First-principles data

r²SCAN predicts that substitutional Ta on the vanadium site (9-fold site) in SrV₃O₇ (space group Pmmn, No. 59) (1 in 12) has a net μ_spin per cell of 12 μ_B and a largest atomic spin magnetic moment of 0.861 μ_B.
HSE predicts that substitutional Pd on the Rh site in RhTeBr (space group P3m1, No. 156) (1 in 9) (remark: doubtful) has a net μ_spin per cell of 0.250 μ_B and a largest atomic spin magnetic moment of 0.095 μ_B.
TASK predicts that substitutional Mo on the Sn site in K2NiF4-type Ba₂SnO₄ (1 in 5) has a net μ_spin per cell of 2 μ_B and a largest atomic spin magnetic moment of 1.734 μ_B.
r2SCAN+rVV10 gives substitutional Hf on the Cd site in tetragonal Cu₂CdGeSe₄ (1 in 4) (remark: doubtful: the moment doesn't fit the electron count, so bands are partly filled on this k-mesh) a net μ_spin per cell of 0.739 μ_B and a largest atomic spin magnetic moment of 0.105 μ_B.